Computed values

According to r2SCAN on r2SCAN+rVV10 geometries, an unsupported (001) nanosheet comprising 6 cationic layers of orthorhombic Pca21-HfO₂ (polar axis c, each side gains 1 H₂O for every 26 Å² cell, face names follow the film's polarization when cut) (remark: not checked against measurements; the film left that phase as it relaxed, and what it became depends on the search; sensitive to the arrangement of H) has an E_vac(P+ face) − E_vac(P− face) of -0.47 eV.